DFT results

| formula | space group | system | method | remark | result |
|---|---|---|---|---|---|
| monoclinic HfO₂ | P2₁/c, #14 | substitutional tellurium on the oxygen site, O site in a shell of 4 Hf, mean radius 2.20 Å, charge states +5 and +4 with net moments of 1 μB and 0 μB respectively, the +5 state being metastable | r2SCAN | it has rearranged away from the named sites; one charge is never the lowest (negative U); an unsure charge correction; the host also self-traps holes; such energies were too low in their lab check | vertical valence-band-to-defect transition energy, initial charge +5 1.09 eV |
| 3-atom Ir cluster on β-Si3N4(0001) with 6.0 Si-H and 6.0 NH per nm² | - | lowest-energy structure found, surface reactions included | r²SCAN+rVV10 | it reacts with the surface, and a lower structure may well be missing | shortest Ir-Ir distance in the cluster 2.59 angstrom; closest contact with a surface H atom 1.61 angstrom; net Bader charge of the cluster -1.36 e; μ_spin(cluster), Hirshfeld 2.7 μB; adhesion energy of the cluster to the support, without cluster relaxation energy (positive = attractive) 9.40 eV |
| the gas-phase reaction Co(thd)2 → Co(thd) + thd | - | thd: 2,2,6,6-tetramethyl-3,5-heptanedionato | PBE0-D3(BJ) | not checked against measurements | bond-breaking enthalpy at 298 K 456.0 kJ/mol; reaction entropy at 298 K and 1 bar 230 J/(mol K) |
| a-SiOCN (11 at.% H, Si₄₀O₄₀N₁₈C₁₀H₁₄ supercell) | - | reaction Si-N + HCl → Si-Cl + H-N of one molecule with one Si-N bond, single representative bond, d(Si–N) = 1.74 Å, attacked Si bonded to 3 O + 1 N, leaving N to 1 H + 2 Si at 107° and 139° from the bond | r²SCAN+rVV10 | this method missed its lab check on reaction energies; the glass is a bond-switching model; the attacked bond doesn't fully break | reaction energy relative to the gas-phase molecule and the pristine glass (negative = exothermic) 0.76 eV |
| orthorhombic titanium silicide TiSi₂ | Fddd, #70 | unsupported (001) film with a thickness of 1.07 nm, made, [100] transport at 300 K, thickness of 5 atomic layers, lattice parameters ordered a < b < c | r2SCAN | not checked against measurements; magnetic here, unlike the bulk, perhaps spuriously; functionals differ widely on its moments | ballistic-limit G/W (chemical potential shift Δμ = -0.2 eV) 6.81 G₀/nm; ballistic-limit G/W (chemical potential shift Δμ = -0.1 eV) 5.91 G₀/nm; ballistic-limit G/W (chemical potential shift Δμ = +0.1 eV) 6.88 G₀/nm; ballistic-limit G/W (chemical potential shift Δμ = +0.2 eV) 7.54 G₀/nm |
| amorphous SiO2 with 4.1 Si-CH3 per nm² | - | etch step (*O)3Si(CH3) + HF(g) + H2O(g) → (*O)2SiF(CH3) + *OH + H2O(g) (HF breaking the Si-O back bond, with H2O as the proton's relay), at the Si that starts bonded to O at 1.61, O at 1.64, O at 1.66 and C at 1.84 Å, whose 1.66 Å bond breaks, 1.45 nm² cell | HSE06-D3(BJ)//r²SCAN+rVV10 | not checked against measurements; one patch of a glass that a learned potential made; one site of one small amorphous model | total adsorption energy of the two co-adsorbed reactants (negative for exothermic adsorption) -1.07 eV; rxn energy (sep. reactants → sep. products, best site found) -1.81 eV |
| sulfur on the Ru sublattice at the Σ3 (112)[1-10] symmetric tilt grain boundary in RuAl with the CsCl structure | - | solute coverage of 1.15 nm⁻² | RPBE | not checked against measurements | E_seg (best site, relative to the matching site in bulk RuAl, negative if bound) -0.91 eV |
| 16-formula-unit anatase TiO₂ cell containing 1 Ca_Ti and 1 oxygen vacancy (V_O) | - | lowest arrangement found, stress-free, space group Pm, the ideal anatase cell's axes a ≤ b, single domain at 0 K and fixed strain | LDA | the same calculation in r2SCAN+rVV10 missed its lab check; functionals give different space groups; the cell is polar, so this may be a frozen ferroelectric's response | large-signal εr (E ∥ a, ±1 MV/cm) 44.3; ΔPa at E = 1 MV/cm (stiffer polarity) 3.82 μC/cm²; energy storage density at 1 MV/cm along the a axis, in the stiffer sense 1.90 J/cm³; field-induced polarization along a at 1 MV/cm (softer sense) 3.85 μC/cm²; ESD at 1 MV/cm along a (softer bias polarity) 1.92 J/cm³ |